Simulation summary

According to PET-OMat-S+D3(BJ) (machine-learned potential), BAl₄Sb₅ [#8] has a K_0 of 60 GPa.
According to HSE06+D3, MgSc₂Se₄ (magnesium scandium selenide) [#166] has a mass per unit volume of 3.679 g/cc, a nearest-neighbor distance averaged over all atoms of 2.541 Å, a lattice parameter a of 4.139 Å, a cell parameter along the c axis of 39.26 Å and an average distance from the Sc site to its 4 nearest neighbors of 2.564 Å.
At the r2SCAN level, Ca4Nb2Se9 [P63/m] shows a ΔE_f of -1.49 eV/atom.
According to HSE06+BSE, thortveitite-type scandium disilicate (at 12 GPa) has a binding energy E_b of the lowest-energy direct exciton of 1.146 eV, a lowest bright exciton energy of 6.185 eV and a n_BSE(589 nm) of 1.879. When Sc2Si2O7 (C2/m) at ambient pressure is measured, the refractive index is 1.785 (at 589 nm, middle principal value).
According to evGW0@PBEsol, Al₅PAs₄ [#119] has a calculated lowest direct band-gap energy E_dir of 2.060 eV.
According to EAM (force field), PdNi₃ [#139] has a lowest zone-centre optic mode frequency (negative when imaginary) of 161.2 cm^-1.
According to SevenNet-0 (machine-learned potential), MgBa₂SbO₆ [#225] has a K_0 of 104 GPa.
According to r2SCAN, PtTi₂N [#166] has a mass per unit volume of 9.994 g/cc, a nearest-neighbor distance averaged over all atoms of 2.244 Å, a lattice parameter a of 2.953 Å, a cell parameter along the c axis of 20.12 Å and an average distance from the Pt site to its 12 nearest neighbors of 2.861 Å.